First-principles data

formula & case & method & remark & result \\
\hline
Ru(0001), with a quarter layer of O in hcp hollows (2×2) & O atom (bonded to C, and to Ru of the surface) of intact adsorbed benzaldehyde, coverage 0.99 per nm² & r²SCAN ΔSCF on r²SCAN+rVV10 geometries & its lab check passed, but had no case like this; a bond of the surface opens & O 1s BE (vs. E$_{F}$, one-point calibration to experiment) 530.32 eV \\
(101) face of alpha-cristobalite (SiO$_{2}$) bearing 4.9 OCH$_{3}$ groups per square nanometer & surface O atom (bonded to 2 Si; 2.7 Å below the surface's top heavy atom; one of 16 alike) & HSE06 ΔSCF on r²SCAN+rVV10 geometries & its lab check passed, but had no case like this & E$_{B}$(O 1s) (E$_{vac}$ = 0, calibrated to one experimental line) 536.94 eV; XPS chemical shift of O 1s from the substrate component 0.14 eV \\
amorphous Al2O3 with 7.2 OH per nm² & surface O atom (bonded to H and Al, and to Ge of the adsorbate; 0.1 Å below the adsorbate-free surface's top heavy atom) beside intact adsorbed GeCl4, coverage 0.90 per nm² & HSE06 ΔSCF on r²SCAN+rVV10 geometries & its lab check passed, but had no case like this; one small patch, and a learned potential made the glass; the surface is metastable, as it has a lower form; a bond of the surface opens & oxygen 1s ionisation energy referred to the adsorbate-free surface's vacuum level after calibration against a single measured line 537.65 eV; XPS chemical shift of O 1s from the substrate component 1.66 eV \\
bare ($\bar{1}$11) surface of monoclinic ZrO$_{2}$ & surface O atom (bonded to 2 Zr, and to B of the adsorbate; level with the adsorbate-free surface's top heavy atom) beside reacted B2H6 (rearranged), adsorption density 0.75 nm⁻² & r²SCAN ΔSCF on r²SCAN+rVV10 geometries & its lab check passed, but had no case like this; other products may be lower & oxygen 1s ionisation energy referred to the adsorbate-free surface's vacuum level after calibration against a single measured line 535.89 eV; XPS chemical shift of O 1s from the substrate component 0.74 eV; initial-state contribution to the O 1s core-level shift relative to the substrate peak 0.00 eV; screening component of the substrate-referenced oxygen 1s binding-energy shift 0.74 eV \\